- ScInTe3 (No. 12): r²SCAN+rVV10 density 5.45 g/cm³, energy above competing phases 63 meV/atom, cohesive energy 3.74 eV/atom
- SrNbO3 (No. 62): r²SCAN density 5.80 g/cm³, energy above competing phases -1 meV/atom, cohesive energy 6.45 eV/atom, states at Fermi level 0.26 per eV per atom
- Rb2Zn3SiAs4 (Ibam): r²SCAN+rVV10 density 4.84 g/cm³, energy above competing phases -26 meV/atom, cohesive energy 2.85 eV/atom
- Cu3Ag4 (No. 166): r²SCAN density 9.85 g/cm³, energy above competing phases 99 meV/atom, states at Fermi level 0.27 per eV per atom
- molybdenum sulfide selenide (No. 164): r²SCAN+rVV10 density 5.87 g/cm³, energy above competing phases 16 meV/atom, cohesive energy 4.78 eV/atom
- KNb3O8 (P21/m): r²SCAN density 4.00 g/cm³, energy above competing phases 75 meV/atom, cohesive energy 6.35 eV/atom
- L12 CoPd3: r²SCAN density 11.03 g/cm³, cohesive energy 4.25 eV/atom
- CuHg2GaSe4 (No. 121): PBEsol density 7.08 g/cm³, energy above competing phases 14 meV/atom, states at Fermi level 0.01 per eV per atom